Simulation summary

r²SCAN+rVV10 predicts that Ca2P2Se6 (space group P21/c) has a shear modulus of 20 GPa and a Young's modulus of 50 GPa. r2SCAN meta-GGA gives Cd2OSe (space group I-42d) a ΔHf of -0.93 eV atom⁻¹. r2SCAN meta-GGA gives SnBa4Sb (space group I4_1/amd, No. 141) a shear modulus of 11 GPa and a Young's modulus of 28 GPa. r²SCAN, from the Fermi surface predicts that Cr3Si-type PtMo3 has an average plasma frequency of 4.82 eV. GGA-PBEsol gives AlHf3O (space group Cmcm, No. 63) a ΔHf of -1.25 eV atom⁻¹. r2SCAN meta-GGA gives Ir4YCa2Ge4 (space group I-42m, No. 121) an average volume per atom of 19.7 A^3/atom. r2SCAN meta-GGA predicts that Ag2GeO3 (silver metagermanate) (space group P2_12_12_1, No. 19) has a κL along the highest-κ direction at 300 K (r2SCAN, BTE) of 1.58 W/mK. HSE06 hybrid DFT gives CuSm2CsSe4 (space group Cmcm, No. 63) (remark: 4f levels left out) a theoretical minimum direct energy gap of 1.73 eV.